First-principles data

LDA predicts that the (010) face of HgZn2Te3 [Imm2] (6.6 Å film) has an ionization potential of 5.05 eV.

PBEsol+SOC gives La replacing Mo (site 1 of 2) in MoN [P6_3/mmc] (1 in 16) a density of states within about 0.4 eV of the Fermi level of 0.412 states/eV per atom.